Relaxed structures from a DFT study of As on Ga's site at the As core of the Lomer edge dislocation in GaAs (F-43m)

They can include metastable forms and reference structures, such as a clean host or a free molecule. Learned potentials proposed many of the starting structures, and made any amorphous part.

The defect in the dipole's cell (As281Ga279, charge +1, net moment 0.6 μB), relaxed in r2SCAN:
560
Lattice="19.9079 -20.1493 -2.0116 19.9108 20.1493 1.9971 0 0 16.0337" pbc="T T T"
Ga 19.965 -17.997 -0.009
As 22.055 -16.56 -0.011
As 18.09 -16.501 -0.01
Ga 24.432 -12.285 -0.013
Ga 20.443 -12.249 -0.011
Ga 16.547 -12.146 -0.009
Ga 12.632 -11.985 -0.007
As 26.51 -10.885 -0.014
As 18.531 -10.757 -0.009
As 22.454 -10.813 -0.012
As 10.617 -10.677 -0.005
As 14.638 -10.682 -0.008
Ga 8.629 -6.677 -0.003
Ga 12.598 -6.678 -0.008
Ga 16.497 -6.568 -0.009
Ga 20.361 -6.482 -0.012
Ga 24.364 -6.475 -0.014
Ga 28.425 -6.389 0.008
Ga 32.63 -6.392 0.006
As 10.616 -5.364 -0.005
As 6.726 -5.227 -0.002
As 14.503 -5.226 -0.006
As 18.349 -5.038 -0.008
As 22.303 -5.028 -0.008
As 26.323 -4.968 0
As 34.73 -4.97 -0.003
As 30.53 -4.902 0.015
Ga 9.394 -1.241 -0.005
Ga 11.825 -1.243 -0.004
Ga 5.56 -0.822 -0.004
Ga 15.664 -0.822 -0.007
Ga 1.561 -0.739 -0.005
Ga 19.669 -0.739 -0.01
Ga 23.69 -0.69 -0.014
Ga 37.363 -0.689 -0.021
Ga 27.728 -0.601 -0.004
Ga 33.322 -0.601 -0.01
As 19.581 -19.395 1.998
Ga 18.3 -15.09 1.996
Ga 22.264 -15.139 1.994
As 20.335 -13.67 1.994
As 24.351 -13.736 1.993
As 16.476 -13.522 1.996
Ga 18.53 -9.365 1.995
Ga 22.451 -9.37 1.994
Ga 26.486 -9.404 1.993
Ga 10.616 -9.335 1.999
Ga 14.629 -9.337 1.996
As 8.609 -8.018 2.002
As 12.625 -8.019 1.997
As 16.578 -7.935 1.996
As 20.467 -7.902 1.995
As 24.456 -7.931 1.994
As 28.5 -7.894 1.993
Ga 10.607 -4.034 1.999
Ga 6.846 -3.867 2.003
Ga 14.375 -3.867 1.997
Ga 18.131 -3.628 1.996
Ga 22.061 -3.599 1.995
Ga 26.068 -3.499 1.994
Ga 34.985 -3.502 1.992
As 30.533 -3.289 1.99
As 8.79 -2.515 1.998
As 12.433 -2.516 2.003
As 5.133 -2.211 2.001
As 16.092 -2.211 1.999
As 20.003 -2.141 1.997
As 23.953 -2.105 1.996
As 37.097 -2.105 1.989
As 27.975 -1.99 1.997
As 33.077 -1.993 1.992
Ga 8.188 1.911 1.999
Ga 13.035 1.909 2.001
Ga 4.065 2.102 2.001
Ga 17.164 2.099 1.998
Ga 21.176 2.151 1.997
Ga 25.107 2.221 1.996
Ga 35.946 2.221 1.989
Ga 28.796 2.665 1.993
Ga 32.258 2.667 1.992
As 10.614 3.11 2
As 6.248 3.47 1.999
As 14.981 3.465 2.001
As 19.084 3.585 1.999
As 23.052 3.647 1.998
As 26.773 3.924 1.995
As 34.281 3.925 1.99
As 30.526 4.268 1.992
Ga 8.6 7.72 2
Ga 12.634 7.719 2
Ga 16.709 7.861 1.999
Ga 20.699 7.897 1.999
Ga 24.597 8.002 1.996
Ga 28.512 8.164 1.994
As 10.617 9.244 1.998
As 14.633 9.262 1.997
As 18.688 9.332 1.999
As 22.611 9.39 1.997
As 26.507 9.467 1.996
Ga 24.644 13.579 1.996
Ga 16.782 13.673 1.996
Ga 20.781 13.666 1.996
As 18.84 15.12 1.999
As 22.792 15.109 1.997
Ga 19.963 -17.997 4.003
As 22.054 -16.561 3.999
As 18.089 -16.501 4.004
Ga 24.432 -12.285 3.999
Ga 20.443 -12.25 4
Ga 16.546 -12.146 4
Ga 12.632 -11.985 4.001
As 26.509 -10.885 4
As 18.531 -10.757 4
As 22.454 -10.813 3.999
As 10.617 -10.677 4.004
As 14.638 -10.682 4.001
Ga 8.629 -6.677 4.006
Ga 12.598 -6.678 4.001
Ga 16.497 -6.568 4.001
Ga 20.361 -6.482 4.001
Ga 24.363 -6.474 4.001
Ga 28.425 -6.387 3.976
Ga 32.63 -6.39 3.977
As 10.616 -5.364 4.004
As 6.726 -5.227 4.007
As 14.503 -5.226 4.003
As 18.349 -5.038 4
As 22.303 -5.028 3.998
As 26.323 -4.967 3.988
As 34.73 -4.969 3.986
As 30.53 -4.896 3.968
Ga 9.394 -1.241 4.005
Ga 11.826 -1.243 4.006
Ga 5.56 -0.822 4.007
Ga 15.664 -0.821 4.004
Ga 1.561 -0.739 4.009
Ga 19.669 -0.738 4.004
Ga 23.69 -0.689 4.006
Ga 37.363 -0.689 3.999
Ga 27.726 -0.6 3.995
Ga 33.322 -0.601 3.993
As 7.752 0.53 4.004
As 13.473 0.527 4.007
As 3.69 0.7 4.007
As 17.539 0.698 4.004
As 21.559 0.754 4.004
As 25.569 0.844 4.011
As 35.482 0.843 4.003
As 29.277 1.313 3.989
As 31.776 1.315 3.987
Ga 10.616 4.637 4.005
Ga 6.407 4.912 4.004
Ga 14.823 4.909 4.005
Ga 18.876 5.007 4.004
Ga 22.843 5.058 4.004
Ga 26.681 5.297 3.998
Ga 34.374 5.298 3.994
Ga 30.528 5.568 3.995
As 8.584 6.216 4.005
As 12.649 6.215 4.005
As 16.789 6.409 4.005
As 20.807 6.476 4.004
As 24.668 6.626 4
As 28.518 6.831 3.998
As 32.536 6.831 3.995
Ga 10.619 10.739 4.004
Ga 14.659 10.743 4.004
Ga 18.692 10.776 4.004
Ga 22.612 10.783 4.002
Ga 26.514 10.812 4
As 16.688 12.216 4.003
As 20.675 12.245 4.002
As 24.565 12.212 4.001
As 12.645 12.254 4.004
Ga 19.081 16.55 4.002
Ga 23.006 16.52 4.001
As 21.136 18.008 3.999
As 19.56 -19.402 6.004
Ga 18.299 -15.091 6.008
Ga 22.263 -15.139 6.004
As 20.334 -13.669 6.005
As 24.35 -13.736 6.003
As 16.475 -13.523 6.004
Ga 18.53 -9.365 6.005
Ga 22.453 -9.369 6.004
Ga 26.498 -9.39 6.001
Ga 30.526 -9.391 5.996
Ga 10.616 -9.336 6.008
Ga 14.628 -9.338 6.005
As 8.609 -8.019 6.011
As 12.625 -8.019 6.006
As 16.577 -7.936 6.006
As 20.467 -7.903 6.005
As 24.458 -7.93 6.005
As 28.509 -7.864 5.996
Ga 10.608 -4.033 6.008
Ga 6.839 -3.866 6.012
Ga 14.383 -3.866 6.006
Ga 18.156 -3.627 6.004
Ga 22.122 -3.597 6.003
Ga 26.211 -3.52 5.999
Ga 34.843 -3.521 5.997
Ga 30.528 -3.329 5.965
As 8.786 -2.515 6.007
As 12.437 -2.517 6.012
As 5.119 -2.214 6.01
As 16.107 -2.213 6.007
As 20.04 -2.145 6.005
As 24.047 -2.114 6.002
As 37.004 -2.115 5.996
As 28.203 -2.013 5.984
As 32.849 -2.014 5.983
Ga 8.187 1.911 6.009
Ga 13.036 1.909 6.011
Ga 4.063 2.101 6.012
Ga 17.166 2.099 6.009
Ga 21.178 2.15 6.01
Ga 25.106 2.22 6.015
Ga 35.947 2.22 6.007
Ga 28.794 2.663 5.988
Ga 32.261 2.665 5.986
As 10.614 3.109 6.01
As 6.247 3.47 6.009
As 14.982 3.465 6.011
As 19.086 3.585 6.01
As 23.052 3.647 6.012
As 26.773 3.924 6.002
As 34.282 3.925 5.997
As 30.527 4.264 5.996
Ga 8.6 7.72 6.01
Ga 12.634 7.72 6.01
Ga 16.709 7.861 6.011
Ga 20.699 7.897 6.009
Ga 24.597 8.002 6.005
Ga 28.513 8.164 6.002
As 10.617 9.244 6.011
As 14.634 9.262 6.012
As 18.688 9.333 6.01
As 22.612 9.39 6.007
As 26.507 9.467 6.005
Ga 24.644 13.579 6.007
Ga 16.782 13.674 6.011
Ga 20.781 13.666 6.009
As 18.84 15.12 6.005
As 22.792 15.109 6.005
Ga 19.954 -18.002 8.008
As 22.048 -16.564 8.006
As 18.076 -16.511 8.007
Ga 24.436 -12.28 8.006
Ga 20.445 -12.248 8.007
Ga 16.545 -12.147 8.009
Ga 12.631 -11.987 8.011
As 26.514 -10.877 8.006
As 18.53 -10.758 8.009
As 22.455 -10.811 8.007
As 10.617 -10.677 8.013
As 14.636 -10.683 8.009
Ga 8.628 -6.677 8.014
Ga 12.599 -6.677 8.009
Ga 16.501 -6.567 8.009
Ga 20.369 -6.478 8.008
Ga 24.376 -6.467 8.006
Ga 28.468 -6.365 8.001
Ga 32.585 -6.366 8.001
As 10.616 -5.364 8.012
As 6.724 -5.226 8.015
As 14.505 -5.226 8.011
As 18.356 -5.038 8.009
As 22.315 -5.027 8.007
As 26.352 -4.971 8.005
As 34.7 -4.972 8.003
As 30.527 -4.84 7.98
Ga 9.393 -1.24 8.013
Ga 11.827 -1.242 8.014
Ga 5.552 -0.823 8.014
Ga 15.673 -0.823 8.011
Ga 1.544 -0.742 8.015
Ga 19.687 -0.742 8.01
Ga 23.724 -0.698 8.008
Ga 37.329 -0.697 8.002
Ga 27.818 -0.624 8.002
Ga 33.237 -0.623 8
As 7.748 0.528 8.012
As 13.478 0.525 8.015
As 3.679 0.697 8.014
As 17.55 0.695 8.012
As 21.581 0.747 8.01
As 25.617 0.819 8.007
As 35.436 0.82 8
As 29.283 1.339 8.003
As 31.771 1.339 8.001
Ga 10.616 4.638 8.014
Ga 6.407 4.913 8.014
Ga 14.823 4.91 8.015
Ga 18.877 5.007 8.014
Ga 22.844 5.057 8.015
Ga 26.683 5.298 8.005
Ga 34.372 5.298 8.001
Ga 30.528 5.564 8.001
As 8.584 6.218 8.015
As 12.649 6.217 8.015
As 16.79 6.409 8.016
As 20.808 6.476 8.015
As 24.669 6.626 8.009
As 28.52 6.83 8.006
As 32.534 6.83 8.002
Ga 14.647 10.758 8.013
Ga 18.69 10.777 8.014
Ga 22.612 10.782 8.012
Ga 26.514 10.812 8.01
As 16.686 12.217 8.014
As 20.675 12.243 8.012
As 24.565 12.211 8.011
As 12.637 12.283 8.008
Ga 22.983 16.521 8.009
Ga 19.021 16.552 8.009
As 21.1 18.003 8.007
As 19.559 -19.402 10.012
Ga 18.299 -15.092 10.007
Ga 22.264 -15.138 10.008
As 20.333 -13.67 10.009
As 24.352 -13.734 10.008
As 16.475 -13.524 10.013
Ga 18.533 -9.364 10.012
Ga 22.457 -9.366 10.01
Ga 26.503 -9.385 10.01
Ga 30.526 -9.39 10.009
Ga 10.616 -9.335 10.016
Ga 14.629 -9.337 10.012
As 8.608 -8.018 10.019
As 12.625 -8.019 10.014
As 16.579 -7.935 10.013
As 20.471 -7.901 10.012
As 24.463 -7.926 10.011
As 28.514 -7.862 10.009
Ga 10.608 -4.033 10.016
Ga 6.838 -3.865 10.02
Ga 14.385 -3.865 10.014
Ga 18.16 -3.627 10.013
Ga 22.129 -3.596 10.012
Ga 26.218 -3.517 10.011
Ga 34.835 -3.518 10.009
Ga 30.528 -3.356 10.009
As 8.786 -2.515 10.015
As 12.437 -2.517 10.02
As 5.117 -2.214 10.018
As 16.11 -2.214 10.015
As 20.046 -2.146 10.014
As 24.055 -2.116 10.012
As 36.997 -2.116 10.006
As 28.22 -2.023 10.011
As 32.833 -2.023 10.008
Ga 8.185 1.91 10.017
Ga 13.039 1.909 10.018
Ga 4.058 2.1 10.018
Ga 17.171 2.097 10.016
Ga 21.187 2.146 10.014
Ga 25.128 2.202 10.014
Ga 35.927 2.204 10.005
Ga 28.793 2.673 10.01
Ga 32.261 2.674 10.009
As 10.614 3.109 10.017
As 6.244 3.469 10.017
As 14.985 3.464 10.019
As 19.092 3.582 10.017
As 23.066 3.636 10.015
As 26.771 3.927 10.011
As 34.282 3.928 10.007
As 30.527 4.27 10.009
Ga 8.603 7.727 10.017
Ga 12.631 7.726 10.017
Ga 16.705 7.866 10.018
Ga 20.697 7.899 10.017
Ga 24.599 8.002 10.014
Ga 28.514 8.162 10.011
As 10.617 9.255 10.015
As 14.629 9.27 10.018
As 18.686 9.334 10.018
As 22.612 9.389 10.016
As 26.508 9.466 10.013
Ga 24.64 13.581 10.014
Ga 16.769 13.681 10.016
Ga 20.774 13.669 10.015
As 18.828 15.122 10.014
As 22.785 15.109 10.013
Ga 19.963 -17.998 12.012
As 22.054 -16.561 12.012
As 18.089 -16.502 12.011
Ga 24.436 -12.281 12.012
Ga 20.444 -12.25 12.013
Ga 16.546 -12.146 12.016
Ga 12.632 -11.985 12.019
As 26.513 -10.878 12.013
As 18.531 -10.757 12.015
As 22.455 -10.813 12.012
As 10.617 -10.677 12.02
As 14.638 -10.682 12.016
Ga 8.628 -6.677 12.022
Ga 12.599 -6.677 12.017
Ga 16.501 -6.567 12.017
Ga 20.369 -6.479 12.016
Ga 24.376 -6.467 12.015
Ga 28.468 -6.366 12.018
Ga 32.585 -6.367 12.017
As 10.616 -5.364 12.021
As 6.723 -5.226 12.023
As 14.505 -5.226 12.019
As 18.356 -5.038 12.017
As 22.315 -5.027 12.017
As 26.352 -4.971 12.016
As 34.7 -4.972 12.014
As 30.527 -4.841 12.036
Ga 9.393 -1.24 12.02
Ga 11.827 -1.242 12.022
Ga 5.552 -0.823 12.022
Ga 15.673 -0.823 12.019
Ga 1.544 -0.742 12.023
Ga 19.687 -0.742 12.017
Ga 23.724 -0.698 12.017
Ga 37.329 -0.697 12.011
Ga 27.819 -0.625 12.021
Ga 33.236 -0.623 12.017
As 7.748 0.528 12.02
As 13.478 0.525 12.023
As 3.679 0.697 12.022
As 17.55 0.695 12.02
As 21.581 0.746 12.018
As 25.618 0.818 12.019
As 35.436 0.819 12.011
As 29.283 1.339 12.017
As 31.771 1.339 12.016
Ga 10.616 4.639 12.02
Ga 6.408 4.915 12.02
Ga 14.822 4.911 12.021
Ga 18.876 5.008 12.019
Ga 22.844 5.056 12.014
Ga 26.683 5.297 12.018
Ga 34.372 5.298 12.013
Ga 30.528 5.564 12.018
As 8.585 6.221 12.021
As 12.648 6.22 12.021
As 16.789 6.41 12.021
As 20.808 6.476 12.018
As 24.669 6.625 12.017
As 28.52 6.83 12.016
As 32.534 6.83 12.013
Ga 14.641 10.763 12.021
Ga 18.686 10.781 12.021
Ga 22.609 10.783 12.019
Ga 26.513 10.812 12.017
As 16.68 12.222 12.02
As 20.671 12.245 12.019
As 24.563 12.212 12.018
As 12.63 12.286 12.02
Ga 22.979 16.521 12.017
Ga 19.014 16.553 12.018
As 21.095 18.002 12.016
As 19.581 -19.395 14.017
Ga 18.3 -15.09 14.018
Ga 22.265 -15.139 14.017
As 20.335 -13.67 14.018
As 24.351 -13.736 14.015
As 16.476 -13.522 14.021
Ga 18.531 -9.365 14.019
Ga 22.453 -9.37 14.017
Ga 26.498 -9.391 14.018
Ga 30.526 -9.392 14.023
Ga 10.616 -9.336 14.024
Ga 14.629 -9.337 14.02
As 8.608 -8.019 14.026
As 12.625 -8.019 14.022
As 16.578 -7.936 14.02
As 20.468 -7.903 14.018
As 24.458 -7.931 14.016
As 28.508 -7.865 14.022
Ga 10.608 -4.033 14.024
Ga 6.839 -3.866 14.028
Ga 14.383 -3.866 14.022
Ga 18.156 -3.627 14.021
Ga 22.123 -3.597 14.022
Ga 26.211 -3.52 14.023
Ga 34.843 -3.521 14.02
As 8.786 -2.515 14.023
As 12.437 -2.517 14.027
As 5.119 -2.214 14.027
As 16.107 -2.213 14.024
As 20.04 -2.146 14.022
As 24.047 -2.115 14.023
As 37.004 -2.115 14.016
As 28.204 -2.014 14.039
As 32.849 -2.015 14.034
Ga 8.187 1.911 14.023
Ga 13.036 1.909 14.025
Ga 4.063 2.102 14.024
Ga 17.165 2.099 14.022
Ga 21.178 2.15 14.018
Ga 25.107 2.219 14.011
Ga 35.947 2.22 14.004
Ga 28.794 2.663 14.033
Ga 32.26 2.664 14.031
As 10.614 3.11 14.024
As 6.247 3.47 14.023
As 14.981 3.465 14.025
As 19.086 3.584 14.023
As 23.053 3.647 14.018
As 26.772 3.924 14.022
As 34.281 3.924 14.017
As 30.527 4.263 14.023
Ga 8.603 7.726 14.025
Ga 12.631 7.726 14.025
Ga 16.706 7.865 14.024
Ga 20.698 7.897 14.022
Ga 24.597 8.002 14.021
Ga 28.512 8.164 14.019
As 10.617 9.255 14.026
As 14.629 9.269 14.023
As 18.687 9.333 14.023
As 22.611 9.389 14.022
As 26.507 9.467 14.021
Ga 24.64 13.581 14.022
Ga 16.768 13.681 14.024
Ga 20.774 13.669 14.023
As 18.828 15.122 14.023
As 22.785 15.109 14.022
Ga 30.528 -3.334 14.053
As 7.752 0.53 16.027
As 13.473 0.527 16.031
As 3.69 0.7 16.029
As 17.538 0.698 16.027
As 21.559 0.753 16.024
As 25.569 0.843 16.016
As 35.482 0.842 16.009
As 29.277 1.313 16.031
As 31.776 1.315 16.031
Ga 10.616 4.638 16.028
Ga 6.408 4.913 16.028
Ga 14.822 4.91 16.029
Ga 18.875 5.007 16.027
Ga 22.842 5.058 16.025
Ga 26.681 5.297 16.025
Ga 34.374 5.298 16.02
Ga 30.528 5.568 16.023
As 8.584 6.218 16.028
As 12.648 6.217 16.028
As 16.789 6.409 16.028
As 20.807 6.476 16.027
As 24.667 6.626 16.026
As 28.518 6.83 16.023
As 32.536 6.831 16.02
Ga 14.647 10.756 16.029
Ga 18.69 10.776 16.027
Ga 22.611 10.782 16.026
Ga 26.513 10.812 16.025
As 16.686 12.216 16.026
As 20.674 12.243 16.026
As 24.564 12.212 16.025
As 12.637 12.281 16.032
Ga 22.983 16.521 16.026
Ga 19.021 16.552 16.028
As 21.1 18.003 16.025
